Simulation summary

According to DFT-r2SCAN, Rb8Tl11 (R-3c) has an avg. Bader charge (Rb) of 0.69 e and an avg. Bader charge (Tl) of -0.50 e. According to DFT-r2SCAN, monoclinic Mo1 O4 Sr1 (P2₁/c, monoclinic) has an avg. Bader charge (Sr) of 1.70 e, an avg. Bader charge (Mo) of 2.69 e and an avg. Bader charge (O) of -1.10 e. At the DFT-r2SCAN level, Ti5TaCo4 (P4/mmm) shows an avg. Bader charge (Ti) of 1.25 e, an avg. Bader charge (Ta) of -0.88 e and an avg. Bader charge (Co) of -1.34 e. At the DFT-r2SCAN level, tetragonal Al1 Mn1 Pt6 (P4/mmm, tetragonal) shows an avg. Bader charge (Mn) of 1.12 e, an avg. Bader charge (Pt) of -0.55 e and an avg. Bader charge (Al) of 2.19 e. At the r2SCAN+rVV10 level, triclinic C₁₁H₆ClMnO₄S (P1̄, triclinic) shows an avg. Bader charge (Mn) of 1.08 e, an avg. Bader charge (H) of 0.07 e, an avg. Bader charge (C) of 0.35 e, an avg. Bader charge (O) of -1.20 e, an avg. Bader charge (S) of -0.34 e and an avg. Bader charge (Cl) of -0.24 e. According to r2SCAN+rVV10, triclinic C₂₁H₂₅NO₆ (P1, triclinic) has an avg. Bader charge (C) of 0.31 e, an avg. Bader charge (H) of 0.07 e, an avg. Bader charge (O) of -1.19 e and an avg. Bader charge (N) of -1.28 e. According to DFT-r2SCAN, cubic Br1 Cu6 Lu1 O8 (Fm3̄m, cubic) has an avg. Bader charge (Lu) of 2.24 e, an avg. Bader charge (Cu) of 1.20 e, an avg. Bader charge (Br) of -0.70 e and an avg. Bader charge (O) of -1.09 e. According to r2SCAN+rVV10, monoclinic Ag2 Hg2 S6 U1 (C2/m, monoclinic) has an avg. Bader charge (Ag) of 0.51 e, an avg. Bader charge (Hg) of 0.58 e, an avg. Bader charge (U) of 2.17 e and an avg. Bader charge (S) of -0.72 e. At the DFT-r2SCAN level, tetragonal Ag1 Au2 Ba1 Zn1 (I4̄m2, tetragonal) shows an avg. Bader charge (Ba) of 1.35 e, an avg. Bader charge (Ag) of -0.07 e, an avg. Bader charge (Au) of -0.79 e and an avg. Bader charge (Zn) of 0.31 e. According to r2SCAN+rVV10, monoclinic Au1 Br3 H3 S1 (Pc, monoclinic) has an avg. Bader charge (Au) of 0.41 e, an avg. Bader charge (H) of 0.17 e, an avg. Bader charge (S) of 0.22 e and an avg. Bader charge (Br) of -0.37 e. According to r2SCAN+rVV10, Rb2PoAt6 (I4/m) has an avg. Bader charge (Rb) of 0.84 e, an avg. Bader charge (Po) of 0.86 e and an avg. Bader charge (At) of -0.42 e. At the DFT-r2SCAN level, DyOs2 (P63/mmc) shows an avg. Bader charge (Dy) of 1.56 e and an avg. Bader charge (Os) of -0.78 e. According to r2SCAN+rVV10, CaAg2SiSe4 (I222) has an avg. Bader charge (Ag) of 0.32 e, an avg. Bader charge (Ca) of 1.56 e, an avg. Bader charge (Si) of 2.22 e and an avg. Bader charge (Se) of -1.10 e. According to DFT-r2SCAN, Hf2MnAg (P4/mmm) has an avg. Bader charge (Hf) of 1.18 e, an avg. Bader charge (Mn) of -1.32 e and an avg. Bader charge (Ag) of -1.05 e. According to r2SCAN+U, ZnNiCoF6 (P-31c) has an avg. Bader charge (Zn) of 1.52 e, an avg. Bader charge (Ni) of 1.53 e, an avg. Bader charge (Co) of 1.55 e and an avg. Bader charge (F) of -0.76 e. According to r2SCAN+U, monoclinic F7 V1 Y1 (P2₁/c, monoclinic) has an avg. Bader charge (Y) of 2.45 e, an avg. Bader charge (V) of 2.48 e and an avg. Bader charge (F) of -0.70 e. According to r2SCAN+U, rhombohedral F6 Fr2 Mn1 Ni1 (R3m, rhombohedral) has an avg. Bader charge (Fr) of 0.94 e, an avg. Bader charge (Ni) of 1.45 e, an avg. Bader charge (Mn) of 1.64 e and an avg. Bader charge (F) of -0.83 e. At the r2SCAN+rVV10 level, monoclinic ordered Rb₁.₅Li₀.₅ThTe₃ (C2/m, monoclinic) shows an avg. Bader charge (Rb) of 0.78 e, an avg. Bader charge (Li) of 0.92 e, an avg. Bader charge (Th) of 2.08 e and an avg. Bader charge (Te) of -1.24 e. According to DFT-r2SCAN, tetragonal Cl2 O4 Sr3 Zn2 (I4/mmm, tetragonal) has an avg. Bader charge (Sr) of 1.59 e, an avg. Bader charge (Zn) of 1.22 e, an avg. Bader charge (O) of -1.40 e and an avg. Bader charge (Cl) of -0.81 e. According to DFT-r2SCAN, tetragonal Au4 La1 Zn2 (I4/mmm, tetragonal) has an avg. Bader charge (La) of 1.69 e, an avg. Bader charge (Au) of -0.66 e and an avg. Bader charge (Zn) of 0.48 e. At the DFT-r2SCAN level, cubic F6 Fr3 Ga1 (Fm3̄m, cubic) shows an avg. Bader charge (Fr) of 0.93 e, an avg. Bader charge (Ga) of 2.18 e and an avg. Bader charge (F) of -0.83 e. According to DFT-r2SCAN, TiCrSi2 (Pbam) has an avg. Bader charge (Ti) of 1.37 e, an avg. Bader charge (Cr) of 0.17 e and an avg. Bader charge (Si) of -0.77 e. At the DFT-r2SCAN level, Au2PdAl (P4/mmm) shows an avg. Bader charge (Au) of -0.68 e, an avg. Bader charge (Pd) of -0.35 e and an avg. Bader charge (Al) of 1.70 e. At the DFT-r2SCAN level, IrPdZnGa (P4mm) shows an avg. Bader charge (Ir) of -0.86 e, an avg. Bader charge (Pd) of -0.48 e, an avg. Bader charge (Zn) of 0.56 e and an avg. Bader charge (Ga) of 0.78 e.